Simulation summary

| formula | symmetry | case | theory | remark | result |
|---|---|---|---|---|---|
| Ca3BiAs | Pmmn | electrons | r2SCAN+SOC | The undoped crystal's own electrons and holes change the coefficient by 10 μV/K or more up to 10¹⁹ per cm³ at 900 K, and the second set's often at heavier doping and lower temperature too. Those values hang on the gap, and on giving electrons and holes the same relaxation time. r2SCAN usually makes a gap too narrow. HSE06 gives these bands a gap of 0.90 eV | thermopower at 300 K for a doping level of 1e+18 cm⁻³ -502 μV/K; thermopower at 300 K for a doping level of 1e+19 cm⁻³ -318 μV/K; thermopower at 300 K for a doping level of 1e+20 cm⁻³ -182 μV/K; thermopower at 300 K for a doping level of 1e+21 cm⁻³ -59 μV/K |
| In2SnTe | I-42d | electrons | HSE06+SOC | - | thermopower at 300 K for a doping level of 1e+18 cm⁻³ -81 μV/K; thermopower at 300 K for a doping level of 1e+19 cm⁻³ -31 μV/K |
| K2PbCr2O8 | R-3m | conduction electrons | r2SCAN+SOC | - | thermopower at 300 K for a doping level of 1e+18 cm⁻³ -614 μV/K; thermopower at 300 K for a doping level of 1e+19 cm⁻³ -415 μV/K; thermopower at 300 K for a doping level of 1e+20 cm⁻³ -218 μV/K; thermopower at 300 K for a doping level of 1e+21 cm⁻³ -48 μV/K |
| MoTe2 | P-6m2 | conduction electrons | r2SCAN+SOC | The undoped crystal's own electrons and holes change the coefficient by 10 μV/K or more up to 10¹⁹ per cm³ at 900 K, and the second set's often at heavier doping and lower temperature too. Those values hang on the gap, and on giving electrons and holes the same relaxation time. r2SCAN usually makes a gap too narrow. HSE06 gives these bands a gap of 1.17 eV | thermopower at 300 K for a doping level of 1e+18 cm⁻³ -598 μV/K; thermopower at 300 K for a doping level of 1e+19 cm⁻³ -401 μV/K; thermopower at 300 K for a doping level of 1e+20 cm⁻³ -214 μV/K; thermopower at 300 K for a doping level of 1e+21 cm⁻³ -79 μV/K |
| Al3BN4 | Cm | free holes | HSE06+SOC | - | thermopower at 300 K for a doping level of 1e+18 cm⁻³ 580 μV/K; thermopower at 300 K for a doping level of 1e+19 cm⁻³ 383 μV/K; thermopower at 300 K for a doping level of 1e+20 cm⁻³ 200 μV/K; thermopower at 300 K for a doping level of 1e+21 cm⁻³ 86 μV/K |
| Sr2GaGeN | P2_1/m | free holes | r2SCAN+SOC | The undoped crystal's own electrons and holes change the coefficient by 10 μV/K or more up to 10¹⁸ per cm³ at 300 K, up to 10¹⁹ at 600 K and up to 10²⁰ at 900 K, and the second set's often at heavier doping and lower temperature too. Those values hang on the gap, and on giving electrons and holes the same relaxation time. r2SCAN usually makes a gap too narrow. HSE06 gives these bands a gap of 0.50 eV | thermopower at 300 K for a doping level of 1e+18 cm⁻³ 372 μV/K; thermopower at 300 K for a doping level of 1e+19 cm⁻³ 230 μV/K; thermopower at 300 K for a doping level of 1e+20 cm⁻³ 88 μV/K; thermopower at 300 K for a doping level of 1e+21 cm⁻³ 15 μV/K |
| CsPbBr3 | P4/mbm | free holes | HSE06+SOC | - | thermopower at 300 K for a doping level of 1e+18 cm⁻³ 287 μV/K; thermopower at 300 K for a doping level of 1e+19 cm⁻³ 118 μV/K; thermopower at 300 K for a doping level of 1e+20 cm⁻³ 35 μV/K |
| AgAuF4 | I4/mcm | conduction electrons | r2SCAN+SOC | The undoped crystal's own electrons and holes change the coefficient by 10 μV/K or more up to 10¹⁸ per cm³ at 900 K, and the second set's often at heavier doping and lower temperature too. Those values hang on the gap, and on giving electrons and holes the same relaxation time. r2SCAN usually makes a gap too narrow. HSE06 gives these bands a gap of 2.66 eV | thermopower at 300 K for a doping level of 1e+18 cm⁻³ -630 μV/K; thermopower at 300 K for a doping level of 1e+19 cm⁻³ -433 μV/K; thermopower at 300 K for a doping level of 1e+20 cm⁻³ -247 μV/K; thermopower at 300 K for a doping level of 1e+21 cm⁻³ -103 μV/K |
| Ba2Ti7O16 | R-3 | free holes | HSE06+SOC | - | thermopower at 300 K for a doping level of 1e+18 cm⁻³ 762 μV/K; thermopower at 300 K for a doping level of 1e+19 cm⁻³ 564 μV/K; thermopower at 300 K for a doping level of 1e+20 cm⁻³ 366 μV/K; thermopower at 300 K for a doping level of 1e+21 cm⁻³ 169 μV/K |
| Ag2AsPSe4 | P1 | holes | HSE06+SOC | - | thermopower at 300 K for a doping level of 1e+18 cm⁻³ 639 μV/K; thermopower at 300 K for a doping level of 1e+19 cm⁻³ 441 μV/K; thermopower at 300 K for a doping level of 1e+20 cm⁻³ 251 μV/K; thermopower at 300 K for a doping level of 1e+21 cm⁻³ 92 μV/K |
| NbRuP | Pnma | conduction electrons | HSE06+SOC | - | thermopower at 300 K for a doping level of 1e+18 cm⁻³ -4 μV/K; thermopower at 300 K for a doping level of 1e+19 cm⁻³ -4 μV/K; thermopower at 300 K for a doping level of 1e+20 cm⁻³ -4 μV/K; thermopower at 300 K for a doping level of 1e+21 cm⁻³ -5 μV/K |
| IrSiS | P2_1/c | conduction electrons | r2SCAN+SOC | The undoped crystal's own electrons and holes change the coefficient by 10 μV/K or more up to 10¹⁸ per cm³ at 900 K, and the second set's often at heavier doping and lower temperature too. Those values hang on the gap, and on giving electrons and holes the same relaxation time. r2SCAN usually makes a gap too narrow. HSE06 gives these bands a gap of 1.75 eV | thermopower at 300 K for a doping level of 1e+18 cm⁻³ -610 μV/K; thermopower at 300 K for a doping level of 1e+19 cm⁻³ -413 μV/K; thermopower at 300 K for a doping level of 1e+20 cm⁻³ -230 μV/K; thermopower at 300 K for a doping level of 1e+21 cm⁻³ -75 μV/K |